When asymmetric high-angle grain boundary in bcc Mo, Σ33 (-2 -13 5)/(-3 -3 2), 33.6°, with interstitial C impurity (position 48 in the MLIP stability order of 76 sites (most stable = 1), coverage of 0.72 solute atoms per nm²) is calculated with GGA-PBEsol (remark: not checked against measurements), the binding energy relative to the solute's most stable bulk Mo site, negative when bound is -0.65 eV.